Relaxed structures from a DFT study of the aqueous half-reaction [WO2Cl(OH)(H2O)2] + H⁺ + e⁻ ⇌ [WOCl(OH)2(H2O)2]

They can include metastable forms and fragments. Learned potentials proposed many of the starting structures.

A dissolved species (1 Cl, 5 H, 5 O and 1 W atoms, singlet), relaxed in B3LYP-D4 in a continuum of water:
12
pbc="F F F"
W 0.864 -0.338 -0.542
Cl 1.934 1.333 0.83
O -0.066 -0.736 1.539
O -0.615 -1.48 -0.988
O 2.055 -1.57 -0.331
O 1.256 0.393 -2.059
O -0.906 1.199 -0.471
H -0.016 -0.079 2.254
H -0.977 -1.075 1.533
H -1.414 -1.048 -1.333
H -1.389 1.306 0.365
H -0.728 2.097 -0.797

A dissolved species (1 Cl, 3 H, 4 O and 1 W atoms, singlet), relaxed in B3LYP-D4 in a continuum of water:
9
pbc="F F F"
W -0.163 0.931 -0.246
Cl 1.931 1.533 0.609
O -1.552 0.01 0.659
O 0.877 -1.171 0.014
O -0.869 2.504 -0.191
O -0.088 0.549 -1.924
H -1.585 -0.961 0.62
H 1.025 -1.504 0.916
H 0.424 -1.89 -0.458

A dissolved species (1 Cl, 3 H, 4 O and 1 W atoms, singlet), relaxed in B3LYP-D4 in a continuum of water:
9
pbc="F F F"
W -0.363 -0.651 -0.352
Cl 1.574 -0.964 -1.653
O -0.66 -0.112 1.453
O 0.677 1.39 -0.116
O -0.774 -2.318 -0.221
O -1.587 0.009 -1.368
H -1.084 -0.758 2.044
H 1.496 1.65 -0.57
H 0.721 1.756 0.784

A dissolved species with 12 outer waters (1 Cl, 29 H, 17 O and 1 W atoms, singlet), relaxed in B3LYP-D4 in a continuum of water:
48
pbc="F F F"
W 1.567 -1.22 -0.813
Cl 3.44 0.239 -0.13
O 1.075 -0.995 1.423
O -0.182 -1.95 -0.837
O 2.435 -2.676 -0.446
O 1.873 -0.94 -2.505
O 0.469 0.69 -0.694
H 1.672 -0.485 2.043
H 0.185 -0.568 1.544
H -0.966 -1.438 -1.234
H -0.222 0.832 -0.006
H 0.511 1.461 -1.338
O 2.381 1.362 -3.978
H 2.223 0.494 -3.543
H 2.122 1.233 -4.903
O -3.383 -3.315 1.54
H -2.487 -3.642 1.254
H -3.388 -3.402 2.506
O 1.766 4.517 -0.771
H 1.792 3.975 0.05
H 1.24 5.298 -0.543
O 2.426 0.497 3.201
H 1.923 0.488 4.03
H 2.259 1.38 2.812
O -2.298 -0.775 -1.779
H -2.177 0.146 -2.113
H -2.82 -0.696 -0.948
O 1.815 2.64 1.346
H 0.864 2.448 1.364
H 2.179 1.956 0.749
O 0.575 2.663 -2.401
H 1.25 2.319 -3.038
H 0.994 3.403 -1.896
O -3.47 -0.751 0.727
H -3.488 -1.69 1.061
H -4.338 -0.371 0.932
O -2.016 1.765 -2.841
H -1.137 2.179 -2.685
H -2.659 2.394 -2.48
O -0.951 -4.13 0.661
H -0.32 -4.044 1.413
H -0.692 -3.388 0.068
O -1.179 0.483 1.42
H -2.063 0.07 1.234
H -1.312 1.115 2.141
O 0.936 -3.534 2.628
H 1.016 -2.627 2.259
H 0.562 -3.41 3.513

A dissolved species with 12 outer waters (1 Cl, 29 H, 17 O and 1 W atoms, singlet), relaxed in B3LYP-D4 in a continuum of water:
48
pbc="F F F"
W 0.491 -0.836 -0.609
Cl 1.598 1.22 0.249
O -0.098 -0.923 1.522
O -0.754 -2.23 -0.764
O 1.927 -1.787 -0.313
O 0.664 -0.308 -2.268
O -1.299 0.49 -0.535
H -0.075 -0.101 2.087
H -0.998 -1.33 1.683
H -1.628 -2.097 -1.256
H -1.783 0.725 0.297
H -1.388 1.246 -1.177
O -1.73 -0.066 -3.809
H -1.969 0.807 -3.438
H -0.868 -0.245 -3.378
O 3.219 -0.196 2.811
H 2.979 -1.144 2.67
H 2.762 0.274 2.089
O 2.537 -2.816 2.229
H 1.711 -3.061 2.672
H 2.267 -2.578 1.316
O -2.951 -1.905 -2.157
H -3.642 -1.467 -1.636
H -2.636 -1.219 -2.799
O 0.989 2.193 -3.427
H 1.776 2.683 -3.146
H 1.054 1.309 -3.002
O -0.212 1.273 3.072
H 0.267 1.964 2.586
H 0.378 1.045 3.839
O 1.629 0.568 4.92
H 2.26 0.253 4.223
H 1.399 -0.224 5.43
O -1.533 2.395 -2.391
H -0.624 2.552 -2.745
H -1.9 3.264 -2.17
O -2.631 1.036 1.763
H -1.911 1.255 2.396
H -3.271 1.762 1.81
O -2.612 -1.709 1.935
H -2.793 -2.05 2.825
H -2.878 -0.763 1.96
O -0.21 1.339 -5.868
H 0.331 1.743 -5.16
H -0.831 0.78 -5.361
O 4.662 -1.074 0.118
H 3.747 -1.335 -0.108
H 4.576 -0.711 1.015

A dissolved species (1 Cl, 6 H, 5 O and 1 W atoms, doublet), relaxed in B3LYP-D4 in a continuum of water:
13
pbc="F F F"
W 0.302 0.717 0.436
Cl 2.614 0.307 -0.22
O -1.555 0.265 0.869
O 0.339 2.436 0.435
O 0.297 -1.613 0.017
O 0.745 0.256 2.271
O -0.21 0.626 -1.696
H -2.194 0.25 0.138
H 0.932 -1.981 -0.619
H -0.569 -1.983 -0.222
H -0.017 0.176 2.87
H -1.098 0.319 -1.952
H 0.414 0.225 -2.326

A dissolved species (1 Cl, 6 H, 5 O and 1 W atoms, doublet), relaxed in B3LYP-D4 in a continuum of water:
13
pbc="F F F"
W 0.415 -0.758 -0.1
Cl 1.276 -0.347 2.142
O 2.18 -0.467 -0.865
O 0.296 -2.471 -0.013
O 0.276 1.597 0.075
O -0.278 -0.302 -1.875
O -1.607 -0.473 0.699
H 2.921 -0.426 -0.24
H -0.367 2.015 -0.522
H 0.137 2.001 0.947
H -1.24 -0.211 -1.973
H -1.731 -0.111 1.593
H -2.277 -0.049 0.133

A dissolved species with 12 outer waters (1 Cl, 30 H, 17 O and 1 W atoms, doublet), relaxed in B3LYP-D4 in a continuum of water:
49
pbc="F F F"
W -0.776 0.671 1.249
Cl -0.948 -0.993 3.064
O -0.734 1.427 -0.555
O -0.888 2.057 2.259
O -2.881 0.487 0.935
O -0.914 -1.37 0.064
O 1.164 0.351 1.13
H 0.12 1.765 -0.933
H -3.324 -0.378 1.181
H -3.318 0.843 0.088
H -1.627 -1.967 0.342
H -1.036 -1.225 -0.911
H 1.603 -0.087 1.907
O 3.171 2.035 0.28
H 2.439 1.487 0.654
H 3.862 1.374 0.067
O -3.711 -0.093 -3.362
H -4.176 -0.943 -3.323
H -2.767 -0.303 -3.148
O 2.536 -0.741 3.189
H 2.156 -1.594 3.449
H 3.46 -0.94 2.895
O 2.279 -1.193 -0.81
H 2.047 -2.114 -0.619
H 1.796 -0.65 -0.131
O -1.182 -0.424 -2.454
H -0.312 -0.444 -2.913
H -1.117 0.375 -1.869
O -3.902 -1.801 1.782
H -3.925 -2.522 1.133
H -3.188 -2.042 2.399
O 1.487 2.316 -1.895
H 2.194 2.251 -1.209
H 1.589 1.512 -2.449
O 4.77 -0.252 -0.258
H 5.414 -0.386 -0.969
H 3.936 -0.699 -0.55
O -4.206 2.183 2.868
H -3.724 1.624 2.227
H -5.12 1.864 2.823
O 1.472 -0.192 -3.2
H 2.012 -0.496 -3.945
H 1.826 -0.649 -2.395
O 5.107 -1.117 2.317
H 5.387 -2.045 2.311
H 5.072 -0.853 1.365
O -4.077 1.454 -1.15
H -4.021 0.881 -1.96
H -5.024 1.555 -0.969

A dissolved species with 12 outer waters (1 Cl, 30 H, 17 O and 1 W atoms, doublet), relaxed in B3LYP-D4 in a continuum of water:
49
pbc="F F F"
W 1.878 -0.729 1.044
Cl 2.07 -2.97 2.049
O 1.27 0.728 -0.127
O 3.028 0.035 2.087
O 0.2 -0.305 2.289
O 0.166 -1.897 -0.037
O 2.964 -1.269 -0.472
H 0.576 1.323 0.192
H -0.302 -1.085 2.696
H -0.479 0.368 2.001
H 0.056 -2.811 0.269
H -0.754 -1.477 -0.005
H 2.949 -2.186 -0.822
O 2.659 -3.513 -2.11
H 1.909 -3.012 -2.503
H 2.261 -4.33 -1.774
O 1.402 0.772 -2.846
H 1.452 0.767 -1.858
H 0.594 1.301 -3.014
O 0.462 -1.833 -2.829
H 0.87 -0.939 -2.945
H 0.334 -1.894 -1.858
O -2.953 -2.945 1.482
H -3.861 -2.859 1.812
H -2.826 -2.188 0.862
O -1.044 2.182 -2.818
H -1.364 2.842 -3.45
H -1.042 2.63 -1.935
O -2.22 -0.838 -0.089
H -2.274 -0.617 -1.057
H -2.158 0.01 0.408
O -1.715 1.374 1.454
H -2.326 1.707 2.128
H -1.498 2.143 0.863
O 1.496 3.977 0.418
H 1.718 3.512 1.264
H 1.627 4.919 0.605
O 2.086 2.66 2.758
H 1.256 2.479 3.226
H 2.452 1.772 2.564
O -2.086 -0.386 -2.76
H -1.289 -0.933 -2.921
H -1.76 0.543 -2.825
O -1.021 -2.372 3.307
H -0.341 -3.059 3.207
H -1.744 -2.63 2.676
O -1.01 3.312 -0.303
H -1.571 4.102 -0.259
H -0.096 3.617 -0.043
